Calculated properties

Within HSE06, a Ca–Si defect pair (Ca_Y–Si_Y) in cubic Y2O3 [Ia-3, no. 206] (remark: the host may rearrange around Ca_Y–Si_Y(+2)) is found to have a total magnetisation (charge state +2) of 2 Bohr magnetons.